{"formula": "O6ScSr2Ta", "sg": "C2/m, monoclinic", "case": "Re_Ta defect, 1/4 substitution", "xc": "PBEsol", "remark": "doubtful: two programs disagree under PBEsol", "largest spin moment on one atom [μB]": 0.939}
{"formula": "Cd2CuO8P2", "sg": "P-1, triclinic", "xc": "HSE06", "largest spin moment on one atom [μB]": 0.773}
{"formula": "K3NaZn2Sn2", "sg": "Pm", "case": "neutral Na vacancy, 32-atom cell", "xc": "B3LYP", "largest spin moment on one atom [μB]": 0.075}
{"formula": "CuF5Hg", "sg": "P-1, triclinic", "xc": "PBEsol", "largest spin moment on one atom [μB]": 0.867}
{"formula": "Co2NiB", "sg": "I-4", "case": "(110) surface, 11.8 Å film", "xc": "HSE06", "largest spin moment on one atom [μB]": 2.103}
{"formula": "(10-10) Al5Mn surface", "sg": "P-62m, hexagonal", "case": "t_film = 4.0 Å", "xc": "PBEsol", "largest spin moment on one atom [μB]": 2.258}
{"formula": "CuZrF6", "sg": "C2/m", "case": "(001) surface, 12.4 Å film", "xc": "PBEsol", "largest spin moment on one atom [μB]": 0.783}
{"formula": "BaO8S2V", "sg": "R-3, rhombohedral", "xc": "r2SCAN+rVV10", "largest spin moment on one atom [μB]": 2.448}
{"formula": "(110) M-type gadolinium orthotantalate surface", "sg": "C2/c, monoclinic", "case": "t_film = 4.8 Å", "xc": "PBEsol+SOC", "largest spin moment on one atom [μB]": 6.727, "largest orbital moment on one atom, in size [μB]": 0.018}
{"formula": "V4MnIr5", "sg": "P4/mmm", "xc": "PBEsol+SOC", "remark": "doubtful", "largest spin moment on one atom [μB]": 1.057}
{"formula": "(100) dittmarite-type H2KNiO5P surface", "case": "t_film = 5.5 Å", "xc": "PBEsol", "largest spin moment on one atom [μB]": 1.502}
{"formula": "AlBiO6Ru2", "sg": "R3, rhombohedral", "xc": "HSE06", "largest spin moment on one atom [μB]": 1.410}
{"formula": "Au2FeCoF12", "sg": "P-1", "xc": "r2SCAN+rVV10", "largest spin moment on one atom [μB]": 4.167, "energy of mixing from AuCoF6 and AuFeF6 in the P-1 structure [meV/atom]": 0.652}
{"formula": "AgCoCu4", "sg": "P4mm, tetragonal", "xc": "HSE06", "remark": "doubtful: the run may have ended in a false, metastable or unconverged electronic or spin state", "largest spin moment on one atom [μB]": 2.224}
{"formula": "CaF6NiRb2", "sg": "Fm-3m, cubic", "xc": "r2SCAN+rVV10", "largest spin moment on one atom [μB]": 1.763}
{"formula": "(100) Fe3Ni2Pt4 surface", "sg": "C2/m, monoclinic", "case": "t_film = 3.9 Å", "xc": "r2SCAN", "remark": "doubtful: the result may have an error that comes from the set-up or the analysis", "largest spin moment on one atom [μB]": 3.373}